Computed values

DFT (PBEsol) gives Pb₂TiHfO₆ (Amm2) (at 6 gigapascals) a volume of 13 Å^3/atom.
RPBE predicts that Bi₂RuFeO₆ (R3) has an electronic density of states near the Fermi level (within about 0.2 eV) of 0.752 states/eV per atom, a spin polarization near EF of 30.87 % and a maximum local spin moment of 3.735 Bohr magnetons.
DFT (PBE) gives GaAl₃N₄ (Pm) (under uniaxial strain of -2% in the [100] direction) a hole effective mass (harmonic mean over directions) of 0.646 mₑ, a strain energy Es of 4.531 meV atom⁻¹ and a σ_uniaxial (tensile > 0) of -6.431 GPa.
rigid-ion Morse (force field) predicts that Mg₃Zn₂O₅ (C2/m) (biaxially strained by +1.6% in the (001) plane) has a strain energy Es of 4.913 meV atom⁻¹ and an average in-plane normal stress (+ tensile, − compressive) of 5.076 GPa.
PET-OMat-S (machine-learned potential) gives Hf₃SnS₈ (P4̄m2) a ΔEf of -1.0 eV per atom.
DFT (PBE) predicts that CaLu₂ZrCu₄ (R3̄m) (under uniaxial strain of +1.5% in the [0001] direction) has a ⟨ε⊥⟩ of -0.358 %.
PW91 predicts that FeAlNP (P3m1) (remark: not the ground state) has a net magnetization of 0.9 μB per atom.
PET-MAD-S 1.6 (machine-learned potential) predicts that Pb₃SSeTe (P3m1) has a ΔEf of -0.6 eV per atom.
DFT (PBEsol) predicts that HfZrW₂Mo₂ (Imm2) has a ΔEf of -0.1 eV per atom.
DFT (PBEsol) predicts that Cd₃Mg₅S₈ (P3m1) has a hole effective mass (harmonic mean over directions) of 0.561 mₑ.
DFT (PBE) predicts that LuSi2NbO8 (I-4m2) has an elastic stiffness c13 of 128.8 GPa, an elastic stiffness c33 of 447.5 GPa, an elastic stiffness c44 of 90.12 GPa, a ν (Hill average) of 0.293, an isotropic aggregate VP of 7.587 km/s and an isotropic aggregate VS of 4.106 km/s.
PET-OMat-S (machine-learned potential) predicts that W₂Co₃Ni₃ (Pmmm) has a volume of 12 Å^3/atom.
EAM (force field) predicts that CuCo7 (P4/mmm) has a lowest q = 0 optical phonon frequency ν_opt (minus sign if imaginary) of 74.79 cm^-1.
Experiment gives CoI2 (α, P-3m1) a density of 5.68 g/cm³. PBE+D3(BJ) gives CoI₂ (cobaltous iodide) (P4/mmm) (remark: not the ground state; doubtful) a crystallographic density Dx of 4.829 g/cc and a length of lattice vector c of 4.036 Å.
DFT-LDA gives HfMoZrNbO₈ (P2) a net magnetization of 0.2 μB per atom.
DFT (PBEsol) predicts that Pb₅C₄Ge (R3m) (at 1.5 gigapascals) has a relative change in volume ΔV/V0 of -1.894 %.
DFT-LDA gives CrN (chromium(III) nitride) (I4/mmm) (remark: doubtful) an electronic density of states near the Fermi level (within about 0.4 eV) of 0.727 states/eV per atom.
MS2 predicts that a two-dimensional (2D) nanosheet of ZrTi₂SnS₈ (ε_biax = +1% in plane) has a calculated Eg (direct) of 0.942 eV.
DFT-LDA gives MgCd₄ZnTe₆ (Cm) (biaxially strained by +0.5% in the (001) plane) an effective mass of electrons of 0.07 mₑ.
LAK gives Ag₄PdNiSn₂ (Pm) (biaxially strained by +3% in the (001) plane) a volume of 19 Å^3/atom.
DFT (PBE) gives TiNbN₂ (P4/mmm) a volume of 10 Å^3/atom.
DFT (PBEsol) gives Sr₃HfSn₂O₉ (P4/mmm) a volume of 14 Å^3/atom.
DFT-LDA predicts that a two-dimensional (2D) nanosheet of GeSb₂Se₂Te₂ (in the unit cell of SnSb₂Se₂Te₂) has a calculated band-gap energy of 0.0 eV.
EAM (force field) predicts that Co2NiCu (R3m) (+2.4% biaxial strain in the (10-10) plane, other dimensions held) has a strain energy Es of 13.25 meV atom⁻¹ and an average in-plane normal stress (+ tensile, − compressive) of 7.328 GPa.